Calculated properties

We ran HSE06 on r2SCAN geometries on a Ga atom (neighbours O at 1.83, 1.84, 1.89 and 1.90 Å; nearest metal Zn at 2.78 Å; 2.92 Å from the defect) at an O vacancy (charge +2; the missing O was bonded to 1 Ga and 2 Zn; nearest metals Zn at 1.8 Å, Zn at 1.8 Å, Ga at 2.9 Å, Zn at 3.1 Å and Zn at 3.5 Å) in amorphous Ga-Zn-O with Ga:Zn = 1:5 (remark: such values missed their lab check; a learned potential made the glass) and found that its ⁷¹Ga NMR quadrupolar coupling parameter C_Q is 24.6 MHz and its EFG tensor asymmetry is 0.66.

When a Ga atom (bonded to 4 O; 2.44 Å from the defect) at interstitial H (charge +1; as a hydroxyl; nearest metals Ga at 2.4 Å, Ga at 2.4 Å, Ga at 2.5 Å, Ga at 2.9 Å and Zn at 3.1 Å) in amorphous Ga-Zn-O with Ga:Zn = 5:1 is calculated with r²SCAN (remark: such values missed their lab check; a learned potential made the glass), the ⁷¹Ga NMR quadrupolar coupling parameter C_Q is -36.1 MHz and the EFG tensor asymmetry is 0.89.